Simulation summary

Compound  Space group  Functional  Calculated Eg [eV]
ordered Ba₀.₅Sr₀.₅Fe₂O₄  No. 162  r2SCANh  4.20
MgGa2SiN4  Pmn21  evGW0  5.10
NaI₃O₈  No. 81  HSE  4.65
Ge₅Te₆  No. 12  HSE  0.00